DFT results

Fe1 Li1 O6 Zr2 (space group R3) was studied in r2SCAN0, where its largest spin moment on one atom equals 4.308 μB. Within AM05, intermetallic BaMg$_2$ZnGa (space group I4mm) is found to have a density of states within about 0.2 eV of the Fermi level of 0.628 states/eV per atom.